Simulation summary

## Sn₃Ni₃Pd (#8)
PBEsol+DMFT results
maximum PM-phase persistent d-shell moment: 0.071 μB
maximum instantaneous local moment of a d shell: 0.966 μB
QP mass enhancement: 1.247

## Ru4CoAl5 (P4/mmm)
PBEsol+DMFT results
maximum PM-phase persistent d-shell moment: 0.146 μB
maximum instantaneous local moment of a d shell: 1.398 μB
QP mass enhancement: 1.230

## Mo2Pt2Se5Te3 (P3m1)
PBEsol+DMFT results
maximum PM-phase persistent d-shell moment: 1.379 μB
maximum instantaneous local moment of a d shell: 2.261 μB
QP mass enhancement: 1.958

## MnTeS₂ (#166)
PBEsol+DMFT results
maximum PM-phase persistent d-shell moment: 2.341 μB
maximum instantaneous local moment of a d shell: 2.766 μB

## Tl2LiMnH6 (P-3m1), at 4 GPa
PBEsol+DMFT results
maximum PM-phase persistent d-shell moment: 2.012 μB
maximum instantaneous local moment of a d shell: 2.433 μB

## RhReHf₂ (#123)
PBEsol+DMFT results
maximum PM-phase persistent d-shell moment: 0.031 μB
maximum instantaneous local moment of a d shell: 1.219 μB
QP mass enhancement: 1.037

## FeIr4Ni2Pd (Pm)
PBEsol+DMFT results
maximum PM-phase persistent d-shell moment: 2.246 μB
maximum instantaneous local moment of a d shell: 2.608 μB

## FeCo2Ga (P4/mmm)
PBEsol+DMFT results
maximum PM-phase persistent d-shell moment: 2.467 μB
maximum instantaneous local moment of a d shell: 2.697 μB

## W₂V₂S₇Te (#156), fixed Nb₂W₂S₇Te cell
PBEsol+DMFT results
maximum PM-phase persistent d-shell moment: 0.632 μB
maximum instantaneous local moment of a d shell: 1.906 μB
QP mass enhancement: 1.565

## Cu3Pt3NiSn (Amm2)
PBEsol+DMFT results
maximum PM-phase persistent d-shell moment: 0.493 μB
maximum instantaneous local moment of a d shell: 1.028 μB
QP mass enhancement: 1.692

## SnOsVLi (#216), fixed LiNbOsSn cell
PBEsol+DMFT results
maximum PM-phase persistent d-shell moment: 0.129 μB
maximum instantaneous local moment of a d shell: 1.881 μB

## Ni₅Pt₃ (#119)
PBEsol+DMFT results
maximum PM-phase persistent d-shell moment: 0.333 μB
maximum instantaneous local moment of a d shell: 1.060 μB
QP mass enhancement: 1.886

## tetrataenite (NiFe), ε_[001] = +2.4%, uniaxial
PBEsol+DMFT results
maximum PM-phase persistent d-shell moment: 2.073 μB
maximum instantaneous local moment of a d shell: 2.501 μB

## MnCoGe (P-62m)
PBEsol+DMFT results
maximum PM-phase persistent d-shell moment: 3.031 μB
maximum instantaneous local moment of a d shell: 3.289 μB

## CuPt₃Co₃ (#8)
PBEsol+DMFT results
maximum PM-phase persistent d-shell moment: 1.517 μB
maximum instantaneous local moment of a d shell: 1.864 μB
QP mass enhancement: 3.662

## AuFeSb₄ (#10)
PBEsol+DMFT results
maximum PM-phase persistent d-shell moment: 0.396 μB
maximum instantaneous local moment of a d shell: 1.667 μB
QP mass enhancement: 1.340

## VCrRbCl₆ (#163), +0.5% (0001) biaxial strain
PBEsol+DMFT results
maximum PM-phase persistent d-shell moment: 3.003 μB
maximum instantaneous local moment of a d shell: 3.126 μB

## Ru2CoSn (F-43m)
PBEsol+DMFT results
maximum PM-phase persistent d-shell moment: 1.196 μB
maximum instantaneous local moment of a d shell: 1.683 μB
QP mass enhancement: 3.091

## Pd₃PtFe₂Re₄ (#99), fixed Re₄Fe₂PtNi₃ cell
PBEsol+DMFT results
maximum PM-phase persistent d-shell moment: 1.103 μB
maximum instantaneous local moment of a d shell: 1.976 μB
QP mass enhancement: 1.992

## Al₂Fe₃Mn (#65), at p = 2 GPa
PBEsol+DMFT results
maximum PM-phase persistent d-shell moment: 1.958 μB
maximum instantaneous local moment of a d shell: 2.607 μB
QP mass enhancement: 2.855

## Au₂Rh₅Mn (#139)
PBEsol+DMFT results
remark: not the ground state
maximum PM-phase persistent d-shell moment: 3.084 μB
maximum instantaneous local moment of a d shell: 3.403 μB

## ferrous molybdate (#63)
PBEsol+DMFT results
maximum PM-phase persistent d-shell moment: 3.803 μB
maximum instantaneous local moment of a d shell: 3.835 μB

## TiZr₂TaN₂ (#38)
PBEsol+DMFT results
maximum PM-phase persistent d-shell moment: 0.064 μB
maximum instantaneous local moment of a d shell: 1.499 μB
QP mass enhancement: 1.044

## corundum-type divanadium trioxide, -1% (11-20) biaxial strain
PBEsol+DMFT results
maximum PM-phase persistent d-shell moment: 1.644 μB
maximum instantaneous local moment of a d shell: 2.065 μB
QP mass enhancement: 4.924